ordered LiBa0.5Sr0.5N (P-3m1, #164) / r2SCAN+rVV10 / ΔEf -0.49 eV/atom
ScBiSr2O6 (R-3, #148) / DFT-r2SCAN / ΔEf -2.67 eV/atom
Hg2SnSe4 (P-42m) / DFT-HSE06 / ΔEf -0.34 eV/atom
InZnSbTe (Pmn21, #31) / r2SCAN+rVV10 / ΔEf -0.34 eV/atom
SnHg2F3 (R-3m, #166) / r2SCAN+rVV10 / ΔEf -1.56 eV/atom
LiSi2N3 (Cmc21) / DFT-HSE06 / ΔEf -1.23 eV/atom
AuSrSb (P63/mmc, #194) / DFT-r2SCAN / ΔEf -1.02 eV/atom
Ag3Sb2Br9 (P3, #143) / DFT-r2SCAN / ΔEf -0.56 eV/atom